| compound | system | theory | remark | result |
|---|---|---|---|---|
| a Si dangling bond (backed by three C) near the interface of SiO2 on the polar faces of 4H-SiC | 0.8 Å into the 4H-SiC from interface 1, the Si face, (0001), of 4H-SiC against SiO2, total charge 0, reaction: Si-H + NH3 → Si-NH2 + H2 | r2SCAN + harmonic transition-state theory | one path at one site in one model; the bonds that change differ from those named; a higher saddle may be missing; only H's modes are counted, with one too many at the saddle; no tunnelling; not checked against measurements | deuterium kinetic isotope effect (k<sub>H</sub>/k<sub>D</sub>) on the forward rate constant at 125 °C 0.9; deuterium kinetic isotope effect (k<sub>H</sub>/k<sub>D</sub>) on the forward rate constant at 400 °C 1.0; k<sub>H</sub>/k<sub>D</sub> for the reverse reaction at 125 °C 0.3; k<sub>H</sub>/k<sub>D</sub> for the reverse reaction at 400 °C 0.7 |
| near-interface regular Al–O bond, a-Al<sub>2</sub>O<sub>3</sub> on a-InGaZnO<sub>4</sub> | 0.3 Å into the amorphous InGaZnO4 from interface 1, total charge 0, reaction: among the atoms of Al-O + HF, a step that breaks In-O, In-O, In-O, In-O, In-O, O-Al and O-H and forms In-F, In-O, In-O, In-O, In-O, O-Al and O-H | r2SCAN + harmonic transition-state theory | one path at one site in one model; a more direct path may be much lower; may include a change elsewhere in the stack; only H's modes are counted, with one too many at the saddle; no tunnelling; not checked against measurements | deuterium kinetic isotope effect (k<sub>H</sub>/k<sub>D</sub>) on the forward rate constant at 125 °C 1.9; deuterium kinetic isotope effect (k<sub>H</sub>/k<sub>D</sub>) on the forward rate constant at 400 °C 1.4; k<sub>H</sub>/k<sub>D</sub> for the reverse reaction at 125 °C 1.3; k<sub>H</sub>/k<sub>D</sub> for the reverse reaction at 400 °C 1.1 |
| a regular Zn-O bond near the interface of amorphous SiO2 on amorphous InGaZnO4 (model 2) | 0.1 Å into the amorphous SiO2 from interface 1, total charge 0, reaction: Zn-O + HF → Zn-F + H-O | r2SCAN + harmonic transition-state theory | one path at one site in one model; may include a change elsewhere in the stack; only H's modes are counted, with one too many at the saddle; no tunnelling; not checked against measurements | deuterium kinetic isotope effect (k<sub>H</sub>/k<sub>D</sub>) on the forward rate constant at 125 °C 1.4; deuterium kinetic isotope effect (k<sub>H</sub>/k<sub>D</sub>) on the forward rate constant at 400 °C 1.3; k<sub>H</sub>/k<sub>D</sub> for the reverse reaction at 125 °C 1.5; k<sub>H</sub>/k<sub>D</sub> for the reverse reaction at 400 °C 1.3 |
| twofold-coordinated N with a dangling bond (bonded to two Si) near the Si<sub>3</sub>N<sub>4</sub>/Si(001) interface | 1.6 Å into the amorphous Si3N4 from interface 2, total charge 0, reaction: N• + H2 → N-H + H | r2SCAN + harmonic transition-state theory | one path at one site in one model; the bonds that change differ from those named; the released atom ends up bonded, not free; a carrier stays in the bands, so the reacting atoms have another charge; only H's modes are counted; no tunnelling; not checked against measurements | deuterium kinetic isotope effect (k<sub>H</sub>/k<sub>D</sub>) on the forward rate constant at 125 °C 2.1; deuterium kinetic isotope effect (k<sub>H</sub>/k<sub>D</sub>) on the forward rate constant at 400 °C 2.0; k<sub>H</sub>/k<sub>D</sub> for the reverse reaction at 125 °C 4.1; k<sub>H</sub>/k<sub>D</sub> for the reverse reaction at 400 °C 2.4 |
| near-interfacial V_O in an amorphous HfO<sub>2</sub>/In<sub>3</sub>GaZn<sub>2</sub>O<sub>8</sub> bilayer, both layers amorphous | 1.4 Å into the amorphous HfO2 from interface 2, total charge +2, reaction: H in the O vacancy + H on a nearby anion → the vacancy + H2 | r2SCAN + harmonic transition-state theory | one path at one site in one model; the H2 is bound to the site; an end point may not be fully relaxed; may include a change elsewhere in the stack; the path dips below its start; only H's modes are counted; no tunnelling; not checked against measurements | deuterium kinetic isotope effect (k<sub>H</sub>/k<sub>D</sub>) on the forward rate constant at 125 °C 2.7; deuterium kinetic isotope effect (k<sub>H</sub>/k<sub>D</sub>) on the forward rate constant at 400 °C 2.0 |
| near-interface O vacancy in a-SiO<sub>2</sub>/β-Ga<sub>2</sub>O<sub>3</sub>(-201) | 1.0 Å into the β-Ga2O3 from interface 1, total charge +1, reaction: H in the O vacancy → the vacancy + H on a nearby anion | r2SCAN + harmonic transition-state theory | one path at one site in one model; only H's modes are counted; no tunnelling; not checked against measurements | deuterium kinetic isotope effect (k<sub>H</sub>/k<sub>D</sub>) on the forward rate constant at 125 °C 2.3; deuterium kinetic isotope effect (k<sub>H</sub>/k<sub>D</sub>) on the forward rate constant at 400 °C 1.8; k<sub>H</sub>/k<sub>D</sub> for the reverse reaction at 125 °C 4.6; k<sub>H</sub>/k<sub>D</sub> for the reverse reaction at 400 °C 2.6 |
| Si DB (back bonds: 2 Ge, 1 Si) near the HfO<sub>2</sub>/SiO<sub>2</sub>/Si<sub>0.75</sub>Ge<sub>0.25</sub>(001) interface (Si<sub>0.75</sub>Ge<sub>0.25</sub> pseudomorphic to Si) | 0.6 Å into the Si0.75Ge0.25 from interface 4, the lower (001) face of Si0.75Ge0.25 against SiO2, total charge 0, reaction: Si• + HCl → Si-Cl + H | r2SCAN + harmonic transition-state theory | one path at one site in one model; a route with other bond changes is lower; the released atom ends up bonded, not free; only H's modes are counted; no tunnelling; not checked against measurements | deuterium kinetic isotope effect (k<sub>H</sub>/k<sub>D</sub>) on the forward rate constant at 125 °C 3.5; deuterium kinetic isotope effect (k<sub>H</sub>/k<sub>D</sub>) on the forward rate constant at 400 °C 2.2; k<sub>H</sub>/k<sub>D</sub> for the reverse reaction at 125 °C 2.3; k<sub>H</sub>/k<sub>D</sub> for the reverse reaction at 400 °C 1.7 |
| a Ga dangling bond (backed by two As and one O) near the interface of Al2O3 on Ga-terminated GaAs(001) | 0.8 Å into the GaAs from interface 1, the upper cation-terminated (001) face of GaAs against Al2O3, total charge 0, reaction: Ga• + H2 → Ga-H + H | r2SCAN + harmonic transition-state theory | one path at one site in one model; the released atom ends up bonded, not free; the H2 is bound to the site; only H's modes are counted; no tunnelling; not checked against measurements | deuterium kinetic isotope effect (k<sub>H</sub>/k<sub>D</sub>) on the forward rate constant at 125 °C 4.3; deuterium kinetic isotope effect (k<sub>H</sub>/k<sub>D</sub>) on the forward rate constant at 400 °C 2.6; k<sub>H</sub>/k<sub>D</sub> for the reverse reaction at 125 °C 2.2; k<sub>H</sub>/k<sub>D</sub> for the reverse reaction at 400 °C 1.7 |
| a Si dangling bond (backed by two Si and one O) near the interface of HfO2 on Si(001) | 0.6 Å into the Si from interface 2, the lower (001) face of Si against HfO2, total charge 0, reaction: Si-H → bare Si + H in a nearby bond | r2SCAN + harmonic transition-state theory | one path at one site in one model; only H's modes are counted; no tunnelling; the same calculation in HSE06 missed its lab check | deuterium kinetic isotope effect (k<sub>H</sub>/k<sub>D</sub>) on the forward rate constant at 125 °C 1.8; deuterium kinetic isotope effect (k<sub>H</sub>/k<sub>D</sub>) on the forward rate constant at 400 °C 1.6; k<sub>H</sub>/k<sub>D</sub> for the reverse reaction at 125 °C 1.7; k<sub>H</sub>/k<sub>D</sub> for the reverse reaction at 400 °C 1.5 |
| an N dangling bond (backed by three Ga) near the interface of SiO2 on the polar faces of GaN | 1.0 Å into the GaN from interface 2, the N face, (000-1), of GaN against SiO2, total charge 0, reaction: among the atoms of N-H + H′2, a step that breaks H-H and forms N-H and Si-H | r2SCAN + harmonic transition-state theory | one path at one site in one model; a more direct path may be much lower; only H's modes are counted; no tunnelling; not checked against measurements | deuterium kinetic isotope effect (k<sub>H</sub>/k<sub>D</sub>) on the forward rate constant at 125 °C 2.3; deuterium kinetic isotope effect (k<sub>H</sub>/k<sub>D</sub>) on the forward rate constant at 400 °C 2.1; k<sub>H</sub>/k<sub>D</sub> for the reverse reaction at 125 °C 4.3; k<sub>H</sub>/k<sub>D</sub> for the reverse reaction at 400 °C 2.5 |
| an O vacancy near the interface of amorphous HfO2 on amorphous InGa3Zn2O8 | 0.7 Å into the amorphous InGa3Zn2O8 from interface 1, total charge 0, reaction: the O vacancy + H2 → 2 H on its cations | r2SCAN + harmonic transition-state theory | one path at one site in one model; an end point may not be fully relaxed; more than one step, with one saddle converged; only H's modes are counted; no tunnelling; not checked against measurements | deuterium kinetic isotope effect (k<sub>H</sub>/k<sub>D</sub>) on the forward rate constant at 125 °C 3.5; deuterium kinetic isotope effect (k<sub>H</sub>/k<sub>D</sub>) on the forward rate constant at 400 °C 2.5 |
| twofold-coordinated N with a dangling bond (bonded to two Si) near the Si<sub>2</sub>N<sub>2</sub>O/Si(001) interface | 0.9 Å into the amorphous Si2N2O from interface 1, total charge +1, reaction: N-H + H in a bond of the channel → bare N + H2 | r2SCAN + harmonic transition-state theory | one path at one site in one model; a route with other bond changes is lower; an end point may not be fully relaxed; more than one step, with one saddle converged; only H's modes are counted; no tunnelling; not checked against measurements | deuterium kinetic isotope effect (k<sub>H</sub>/k<sub>D</sub>) on the forward rate constant at 125 °C 4.6; deuterium kinetic isotope effect (k<sub>H</sub>/k<sub>D</sub>) on the forward rate constant at 400 °C 2.6; k<sub>H</sub>/k<sub>D</sub> for the reverse reaction at 125 °C 2.2; k<sub>H</sub>/k<sub>D</sub> for the reverse reaction at 400 °C 2.0 |
| interface-adjacent O vacancy for o-Hf<sub>0.5</sub>Zr<sub>0.5</sub>O<sub>2</sub>(100) on a-SiO<sub>2</sub> | 0.3 Å into the orthorhombic Hf0.5Zr0.5O2 from interface 1, total charge 0, reaction: the O vacancy + H2 → 2 H on its cations | r2SCAN + harmonic transition-state theory | one path at one site in one model; the bonds that change differ from those named; the reactants have a lower arrangement; only H's modes are counted; no tunnelling; not checked against measurements | deuterium kinetic isotope effect (k<sub>H</sub>/k<sub>D</sub>) on the forward rate constant at 125 °C 2.3; deuterium kinetic isotope effect (k<sub>H</sub>/k<sub>D</sub>) on the forward rate constant at 400 °C 2.1 |
| dangling O bond (O bonded to only one Hf) near the amorphous HfO<sub>2</sub>/single-layer WSe<sub>2</sub> interface | 1.2 Å into the amorphous HfO2 from interface 1, total charge 0, reaction: O-H + H′2 → O-H′ + HH′ | r2SCAN+rVV10 + harmonic transition-state theory | one path at one site in one model; more than one step, with one saddle converged; only H's modes are counted; no tunnelling; not checked against measurements | deuterium kinetic isotope effect (k<sub>H</sub>/k<sub>D</sub>) on the forward rate constant at 125 °C 0.9; deuterium kinetic isotope effect (k<sub>H</sub>/k<sub>D</sub>) on the forward rate constant at 400 °C 1.2; k<sub>H</sub>/k<sub>D</sub> for the reverse reaction at 125 °C 0.9; k<sub>H</sub>/k<sub>D</sub> for the reverse reaction at 400 °C 1.2 |
| near-interfacial V_O in an amorphous Al<sub>2</sub>O<sub>3</sub>/In<sub>3</sub>GaZn<sub>2</sub>O<sub>8</sub> bilayer, both layers amorphous | 1.4 Å into the amorphous Al2O3 from interface 2, total charge 0, reaction: the O vacancy + H2 → 2 H on its cations | r2SCAN + harmonic transition-state theory | one path at one site in one model; the reactants have a lower arrangement; only H's modes are counted; no tunnelling; not checked against measurements | deuterium kinetic isotope effect (k<sub>H</sub>/k<sub>D</sub>) on the forward rate constant at 125 °C 2.9; deuterium kinetic isotope effect (k<sub>H</sub>/k<sub>D</sub>) on the forward rate constant at 400 °C 2.3 |
| a regular Si-O bond near the interface of amorphous ZrO2 on amorphous SiO2 | 1.4 Å into the amorphous SiO2 from interface 1, total charge 0, reaction: Si-O + H2 → Si-H + H-O | r2SCAN + harmonic transition-state theory | one path at one site in one model; only H's modes are counted; no tunnelling; not checked against measurements | deuterium kinetic isotope effect (k<sub>H</sub>/k<sub>D</sub>) on the forward rate constant at 125 °C 1.0; deuterium kinetic isotope effect (k<sub>H</sub>/k<sub>D</sub>) on the forward rate constant at 400 °C 1.4 |
| near-interfacial Si DB (back bonds to 2 O and 1 Si) in the SiO<sub>2</sub>/Si<sub>0.75</sub>Ge<sub>0.25</sub>(110) structure with Si<sub>0.75</sub>Ge<sub>0.25</sub> constrained in-plane to the Si lattice | 1.4 Å into the amorphous SiO2 from interface 1, total charge 0, reaction: Si-H → bare Si + H on a nearby anion | r2SCAN + harmonic transition-state theory | one path at one site in one model; only H's modes are counted; no tunnelling; the same calculation in HSE06 missed its lab check | deuterium kinetic isotope effect (k<sub>H</sub>/k<sub>D</sub>) on the forward rate constant at 125 °C 2.1; deuterium kinetic isotope effect (k<sub>H</sub>/k<sub>D</sub>) on the forward rate constant at 400 °C 1.7; k<sub>H</sub>/k<sub>D</sub> for the reverse reaction at 125 °C 4.3; k<sub>H</sub>/k<sub>D</sub> for the reverse reaction at 400 °C 2.5 |
| Hf3≡O• dangling bond near the a-HfO<sub>2</sub>/1L MoS<sub>2</sub> interface | 1.8 Å into the amorphous HfO2 from interface 1, total charge 0, reaction: O-H + H′2 → O-H′ + HH′ | r2SCAN+rVV10 + harmonic transition-state theory | one path at one site in one model; only H's modes are counted; no tunnelling; not checked against measurements | deuterium kinetic isotope effect (k<sub>H</sub>/k<sub>D</sub>) on the forward rate constant at 125 °C 1.1; deuterium kinetic isotope effect (k<sub>H</sub>/k<sub>D</sub>) on the forward rate constant at 400 °C 1.4; k<sub>H</sub>/k<sub>D</sub> for the reverse reaction at 125 °C 1.1; k<sub>H</sub>/k<sub>D</sub> for the reverse reaction at 400 °C 1.4 |
| near-interfacial N-vacancy defect in a stack of hexagonal BN on single-layer MoS<sub>2</sub> | 1.8 Å into the h-BN from interface 1, total charge +2, reaction: H in the N vacancy → the vacancy + H on a nearby anion | r2SCAN+rVV10 + harmonic transition-state theory | one path at one site in one model; more than one step, with one saddle converged; only H's modes are counted; no tunnelling; not checked against measurements | deuterium kinetic isotope effect (k<sub>H</sub>/k<sub>D</sub>) on the forward rate constant at 125 °C 2.1; deuterium kinetic isotope effect (k<sub>H</sub>/k<sub>D</sub>) on the forward rate constant at 400 °C 1.6; k<sub>H</sub>/k<sub>D</sub> for the reverse reaction at 125 °C 4.7; k<sub>H</sub>/k<sub>D</sub> for the reverse reaction at 400 °C 2.4 |
| N dangling bond bonded to three Ga in the Al<sub>2</sub>O<sub>3</sub>/GaN(0001) interfacial region | 1.1 Å into the GaN from interface 2, the N face, (000-1), of GaN against Al2O3, total charge 0, reaction: N-H → bare N + H on a nearby anion | r2SCAN + harmonic transition-state theory | one path at one site in one model; only H's modes are counted, with one too many at the saddle; no tunnelling; not checked against measurements | deuterium kinetic isotope effect (k<sub>H</sub>/k<sub>D</sub>) on the forward rate constant at 125 °C 2.6; deuterium kinetic isotope effect (k<sub>H</sub>/k<sub>D</sub>) on the forward rate constant at 400 °C 1.7 |
| regular O atom near the a-Al<sub>2</sub>O<sub>3</sub>/a-InGa<sub>3</sub>Zn<sub>2</sub>O<sub>8</sub> interface | 5.2 Å into the amorphous Al2O3 from interface 1, total charge +1, reaction: O-H → H on another O, sought towards the channel's middle | r2SCAN + harmonic transition-state theory | one path at one site in one model; the reactants have a lower arrangement; only H's modes are counted; no tunnelling; not checked against measurements | deuterium kinetic isotope effect (k<sub>H</sub>/k<sub>D</sub>) on the forward rate constant at 125 °C 3.5; deuterium kinetic isotope effect (k<sub>H</sub>/k<sub>D</sub>) on the forward rate constant at 400 °C 2.3 |
| near-interface Ga dangling bond backed by three N, Si<sub>3</sub>N<sub>4</sub> on the polar faces of GaN | 0.6 Å into the GaN from interface 1, the Ga face, (0001), of GaN against Si3N4, total charge 0, reaction: Ga-H → bare Ga + H on a nearby anion | r2SCAN + harmonic transition-state theory | one path at one site in one model; a route with other bond changes is lower; only H's modes are counted; no tunnelling; not checked against measurements | deuterium kinetic isotope effect (k<sub>H</sub>/k<sub>D</sub>) on the forward rate constant at 125 °C 1.7; deuterium kinetic isotope effect (k<sub>H</sub>/k<sub>D</sub>) on the forward rate constant at 400 °C 1.5; k<sub>H</sub>/k<sub>D</sub> for the reverse reaction at 125 °C 4.7; k<sub>H</sub>/k<sub>D</sub> for the reverse reaction at 400 °C 2.6 |
| regular Al-Sn bond near the interface of amorphous Al2O3 on SnO(001) | 0.7 Å into the SnO from interface 1, total charge 0, reaction: Al-Sn + H2O → Al-OH + H-Sn | r2SCAN+rVV10 + harmonic transition-state theory | one path at one site in one model; an end point may not be fully relaxed; the reactants have a lower arrangement; only H's modes are counted; no tunnelling; not checked against measurements | deuterium kinetic isotope effect (k<sub>H</sub>/k<sub>D</sub>) on the forward rate constant at 125 °C 4.9; deuterium kinetic isotope effect (k<sub>H</sub>/k<sub>D</sub>) on the forward rate constant at 400 °C 2.7 |
| Si dangling bond with two N and one O back bonds near the Si(001)/Si<sub>4</sub>O<sub>5</sub>N<sub>2</sub> interface | 1.9 Å into the amorphous Si4O5N2 from interface 1, total charge 0, reaction: Si-H + HCl → Si-Cl + H2 | r2SCAN + harmonic transition-state theory | one path at one site in one model; only H's modes are counted; no tunnelling; not checked against measurements | deuterium kinetic isotope effect (k<sub>H</sub>/k<sub>D</sub>) on the forward rate constant at 125 °C 2.0; deuterium kinetic isotope effect (k<sub>H</sub>/k<sub>D</sub>) on the forward rate constant at 400 °C 1.7; k<sub>H</sub>/k<sub>D</sub> for the reverse reaction at 125 °C 1.4; k<sub>H</sub>/k<sub>D</sub> for the reverse reaction at 400 °C 1.6 |